Computed values

We ran r2SCAN+rVV10 on the (110) surface of FeMn₂Sn (F-43m) (t_film = 4.2 Å) and found that its vacuum work function is 4.2 eV.

When a (110) thin film of Cu₂La (thickness of about 13 Å, with substitution of the outermost Cu by Ge) is calculated with r2SCAN, the vacuum work function is 3.5 eV.

When the (110) surface of MnMoV₂ (F-43m) (t_film = 8.3 Å) is calculated with N12, the vacuum work function is 4.3 eV.

When a (110) thin film of Al₃Co₂Pt (≈8-Å-thick layer with the outermost Al substituted by Ga, indices in the ordered crystal's lattice basis) is calculated with r2SCAN (remark: doubtful), the vacuum work function is 4.9 eV.

We ran PBEsol on the (11-20) surface of GeS₂Sc₃ (P-3m1) (t_film = 7.4 Å) and found that its vacuum work function is 3.8 eV.

When a (001) thin film of Al₈Ir₂Rh (≈11-Å-thick layer with the outermost Al substituted by Pt, indices in the ordered crystal's lattice basis) is calculated with HSE06, the vacuum work function is 5.1 eV.

We ran PBEsol on the (100) surface of MgRu2Ge2 (I4/mmm) (4.2 Å film) and found that its vacuum work function is 4.5 eV.

When the (11-20) surface of CScSnZr (P-6m2) (t_film = 6.7 Å) is calculated with HSE03, the vacuum work function is 3.1 eV.